DFT results

compound  symmetry  method  volume [Å³/atom]
calcium yttrium oxide Ca5Y4O11  No. 12  r2SCAN  14.1